First-principles data

## surface reaction Mo(NH₃)I₂(ads) → Mo(NH₃)I(ads) + I(ads) on the Mo/N-terminated (001) plane of β-Mo₂N
rev-vdW-DF2 results
remark: the saddle has no imaginary mode on a rigid slab; the saddle is mainly another motion than the bond's breaking
Mo-I distance in the transition state (breaking bond): 2.94 Å
net Bader charge on the adsorbate in the transition state: -0.21 e
zero-point correction to the forward barrier: -0.01 eV